antiperovskite Sc3AlC (No. 221), on the lattice of Sc3PbC / PBEsol / average nearest-neighbor distance 2.442 Å / mean Al-site bond distance (CN = 12) 3.189 Å
InScN2 (No. 115), on the lattice of InGaN2 / PBEsol / average nearest-neighbor distance 2.036 Å / mean Sc-site bond distance (CN = 4) 2.019 Å
Ru2CuNi (No. 156), on the lattice of Ru2IrNi / PBEsol / average nearest-neighbor distance 2.556 Å / mean Cu-site bond distance (CN = 12) 2.647 Å
TaTiGe2Si2 (No. 22), on the lattice of HfTiGe2Si2 / PBEsol / average nearest-neighbor distance 2.611 Å / mean Ta-site bond distance (CN = 10) 2.779 Å
HfWN (No. 156), on the lattice of HfWC / PBEsol / average nearest-neighbor distance 2.167 Å / mean N-site bond distance (CN = 6) 2.181 Å
ZrIr3 (Pm-3m), on the lattice of TaIr3 / PBEsol / average nearest-neighbor distance 2.745 Å / mean Zr-site bond distance (CN = 12) 2.745 Å
Ti2CGe MAX phase (P63/mmc), +1.5% uniaxial strain along [0001], other dimensions held / PBEsol / average nearest-neighbor distance 2.270 Å / minimum distance from Ti to its nearest neighbors 2.110 Å / longest Ti–neighbour distance in the first coordination sphere 2.110 Å
RuCuTi2 (No. 123), on the lattice of RuCuAl2 / PBEsol / average nearest-neighbor distance 2.567 Å / mean Ti-site bond distance (CN = 14) 2.742 Å
ZnSnP2 (No. 122), on the lattice of ZnSnAs2 / PBEsol / average nearest-neighbor distance 2.504 Å / mean P-site bond distance (CN = 4) 2.537 Å
TiB2 (No. 191), on the lattice of MgB2 / PBEsol / average nearest-neighbor distance 2.009 Å / mean Ti-site bond distance (CN = 12) 2.487 Å
GaAl2PSb2 (Cm), on the lattice of GaAl2AsSb2 / PBEsol / average nearest-neighbor distance 2.500 Å / mean P-site bond distance (CN = 4) 2.437 Å
HfTaN2 (No. 187), on the lattice of HfMoN2 / PBEsol / average nearest-neighbor distance 2.187 Å / mean Ta-site bond distance (CN = 6) 2.172 Å
AlIrAgCu (No. 156), on the lattice of RuIrAgCu / PBEsol / average nearest-neighbor distance 2.585 Å / mean Al-site bond distance (CN = 12) 2.627 Å
zinc-blende ZnS (No. 216), +2.4% biaxial strain in the (001) plane, other dimensions held / PBEsol / average nearest-neighbor distance 2.354 Å / minimum distance from Zn to its nearest neighbors 2.354 Å / longest Zn–neighbour distance in the first coordination sphere 2.354 Å
B32 LiZn, +1.8% shear strain between [001] and [110] / PBEsol / average nearest-neighbor distance 2.600 Å / minimum distance from Li to its nearest neighbors 2.597 Å / longest Li–neighbour distance in the first coordination sphere 2.649 Å
TiZrC2 (I41/amd), on the lattice of HfZrC2 / PBEsol / average nearest-neighbor distance 2.282 Å / mean Ti-site bond distance (CN = 6) 2.303 Å